Calculated properties

The (11-20) surface of HfTiN [#156] (6.2 Å slab) was studied in DFT-PBEsol, where its electronic DOS in a window of about ±0.2 eV centered on the Fermi energy equals 0.815 states/eV per atom. NbRuC [#129] was studied in GAM, where its electronic DOS in a window of about ±0.4 eV centered on the Fermi energy equals 0.653 states/eV per atom.